Calculated properties

Within r²SCAN, Ti6VNi5 (space group P2/m) is found to have a plasma frequency of 2.89 eV, a rms Fermi velocity of 2.33 ×10⁵ m/s, a resistivity times mean free path of 15.6 ×10⁻¹⁶ Ω m², a lowest plasma frequency of 2.19 eV, a highest plasma frequency of 3.22 eV and a resistivity times mean free path along best axis of 13.3 ×10⁻¹⁶ Ω m².